Computed values

* BiInSb6Te12 (P1), tin incorporated on the antimony sublattice (SnSb) (site 4 of 6), 1/12 substitution: r²SCAN+D3(BJ) unit-cell parameter a 4.283 Å, b-axis lattice constant 7.413 Å, c lattice constant 20.62 Å, avg. dopant–NN distance (6 neighbors) 3.091 Å, ΔV/V (per-atom volumes) -0.651 %